Computed values

| crystal | case | method | remark | C_Q (e²qQ/h) of ¹⁷O [MHz] |
|---|---|---|---|---|
| amorphous InGaZnO4 with a low mass density of 5.24 g cm⁻³ | O atom (bonded to 1 In and 2 Ga; 3.15 Å from the defect) at an O vacancy holding one H (charge -1; as H on metal; the missing O was bonded to 2 Ga and 2 Zn; nearest metals Ga at 1.8 Å, Zn at 2.5 Å, Ga at 2.9 Å, In at 3.3 Å and Zn at 3.5 Å) | HSE06 on r²SCAN geometries | such values missed their lab check; a learned potential made the glass; it may ionize in a larger cell; metals trap two of the electrons, and in HSE06 such forms are almost never as stable as charge +1; includes a lasting rearrangement of the glass | 5.39 |